Calculated properties

PET-OMAD-S (machine-learned potential) predicts that InLaS2 (space group R-3m, rhombohedral) (remark: without LO-TO splitting) has a highest zone-center phonon frequency of 243 cm⁻¹.
r2SCAN predicts that Li6AgAuO2 (space group P-6m2) has a lowest optical phonon at the zone centre (negative if imaginary) of -57.14 cm⁻¹.